Simulation summary

Q: What does DFT (r2SCAN) give for a Se-on-O substitution (Se_O) in ZnO (zinc(II) oxide)?
A: The shortest Se–O bond length, q = +2 is 1.93 angstrom, the off-centre displacement of the Se atom at charge +2 is 0.47 angstrom, the shortest Se–Zn bond length, q = 0 is 2.30 angstrom and the off-centre displacement of the Se atom at charge 0 is 0.06 angstrom.

Task: estimate the DD-RSH-CAM result for Se on O's site in HfO2 [Pca21] (on the 4a site with 3 Hf + 1 O neighbours at a mean 2.21 Å) (remark: this charge state isn't settled).
Answer: shortest Se–O bond length, q = +4 1.75 angstrom, off-centre displacement of the Se atom at charge +4 1.31 angstrom, shortest Se–O bond length, q = +2 1.84 angstrom, off-centre displacement of the Se atom at charge +2 0.17 angstrom, shortest Se–Hf bond length, q = 0 2.42 angstrom and off-centre displacement of the Se atom at charge 0 0.46 angstrom

Task: estimate the DFT (r2SCAN) result for a Se-on-O substitution (Se_O) in monoclinic gallium(III) oxide (on the 4i site with 3 Ga neighbours at a mean 1.91 Å) (remark: this charge state isn't settled).
Answer: shortest Se–O bond length, q = +6 1.72 angstrom, off-centre displacement of the Se atom at charge +6 1.65 angstrom, shortest Se–O bond length, q = +4 1.80 angstrom, off-centre displacement of the Se atom at charge +4 0.82 angstrom, shortest Se–O bond length, q = +2 1.86 angstrom and off-centre displacement of the Se atom at charge +2 0.63 angstrom

Q: What does DFT (r2SCAN) give for a Se-on-O substitution (Se_O) in α-quartz silicon dioxide [P3221, #154]?
A: The shortest Se–O bond length, q = +2 is 1.94 angstrom, the off-centre displacement of the Se atom at charge +2 is 1.09 angstrom, the shortest Se–Si bond length, q = +1 is 2.28 angstrom, the off-centre displacement of the Se atom at charge +1 is 0.75 angstrom, the shortest Se–Si bond length, q = 0 is 2.17 angstrom and the off-centre displacement of the Se atom at charge 0 is 0.71 angstrom.

Q: What does hybrid DFT (HSE06) give for a Se-on-O substitution (Se_O) in monoclinic zirconium dioxide (on the 4e site with 3 Zr + 1 O neighbours at a mean 2.21 Å)?
A: The shortest Se–O bond length, q = +6 is 1.72 angstrom, the off-centre displacement of the Se atom at charge +6 is 1.85 angstrom, the shortest Se–O bond length, q = +4 is 1.77 angstrom, the off-centre displacement of the Se atom at charge +4 is 1.87 angstrom, the shortest Se–O bond length, q = +2 is 1.94 angstrom and the off-centre displacement of the Se atom at charge +2 is 1.48 angstrom.